Calculated properties

Within a mean-field microkinetic model on RPBE//rev-vdW-DF2 (worse than guessing on published processes), thermal ALD of Co on Co(0001) from CoCl2, then (CH3)3CNH2 (doses: 10 Pa for 2 s then 100 Pa for 10 s, with 5 s purges) (remark: this model missed its lab check; growth may be false or begin too cold, as the functionals may put it too far downhill; no growth of Co) is found to have a net growth per cycle of cobalt at a deposition temperature of 100 °C of 0.00 atoms/nm², a net growth per cycle of cobalt at a deposition temperature of 200 °C of 0.00 atoms/nm², a net growth per cycle of cobalt at a deposition temperature of 300 °C of 0.00 atoms/nm² and a net growth per cycle of cobalt at a deposition temperature of 400 °C of 0.00 atoms/nm².